{"compound": "a free-standing (010) film of 4 cation layers cut from polar orthorhombic (Pca21) Hf0.5Zr0.5O2", "system": "polar axis c, Hf and Zr in alternate planes, with 2 × (O replaced by 2 F) on each face per 27 Å² cell", "method": "LDA on r²SCAN+rVV10 geometries", "remark": "not checked against measurements; the bare film is only metastable; it may have no barrier to the lower form; only metastable", "energy change from the bare film (per O replaced by 2 F, taking up HF and giving off H2O, negative if favorable) [eV]": -2.510}
{"compound": "a free-standing (011) film of 6 cation layers cut from polar orthorhombic (Pca21) HfO2", "system": "polar axis c, with 3 H2O taken up on each face and 1 × (H⁺ taken off on the positive face and H⁺ added on the negative face) per 37 Å² cell", "method": "r²SCAN on r²SCAN+rVV10 geometries", "remark": "not checked against measurements; the bare film is only metastable", "energy change from the bare film (per cell, taking up H2O, negative if favorable) [eV]": -9.834}
{"compound": "a free-standing (001) film of 6 cation layers cut from polar orthorhombic (Pca21) ZrO2", "system": "polar axis c, with 1 × (O replaced by 2 Cl) on each face per 27 Å² cell, faces named by its polarization as cut", "method": "HSE06 on r²SCAN+rVV10 geometries", "remark": "not checked against measurements; the film left that phase as it relaxed, and what it became depends on the search; rough, as the bare film leaves this phase", "energy change from the bare film (per O replaced by 2 Cl, taking up HCl and giving off H2O, negative if favorable) [eV]": -0.552}